First-principles data

* ZB indium phosphide, fluorine incorporated on the phosphorus sublattice, charge state +2, off-center F, free-carrier scattering neglected, defect concentration 1×10²⁰ cm⁻³, 300 K, RTA: r²SCAN + T-matrix and Boltzmann transport (remark: this method missed its lab check on dopants that give free carriers; the defect's scattering is probably a little low; rough, as a distortion around the defect is nearly unstable) ν at 50% cumulative κL 0.76 THz, cutoff phonon mean free path for 50% accumulation of κ_lat 320 nm
* 2×1 reconstruction of the clean Si(001) surface, reaction P (adatom) + Si (top layer) → P (top layer) + Si (adatom) (incorporation of an adatom), lateral cell area of 2.36 nm²: HSE06-D3(BJ)//r²SCAN+rVV10 (remark: not checked against measurements) incorporation energy (negative if favourable) -0.37 eV
* P_Cu substitution at the (112)[11̄0] STGB in θ-CuAl₂, 1.21 solutes per nm² of boundary: LAK + Landauer transport (remark: the same calculation in r2SCAN missed its lab check on pure metals' clean boundaries; may include another fault beside the boundary; a lower structure may exist; may not be converged) ΔγGB (specific resistance change from the clean GB) 0.149 fΩ m², area-normalized resistance 0.762 fΩ m², R̄ 42.6 %, ballistic Landauer conductance per unit area 0.5592 ×10¹⁵ S/m²
* HZO (HfZrO₄) (space group P1̄, #2), arsenic at an interstitial site, ordered phase of the alloy, optimal growth conditions for incorporation, As chemical potential 0 eV relative to its elemental reference: r²SCAN with HSE06 band edges (remark: a lower state may be missing; an unsure finite-size correction; not checked against measurements) charge-state +5 formation energy (EF at the VB maximum) -6.16 eV, charge-state +4 formation energy (EF at the VB maximum) -4.12 eV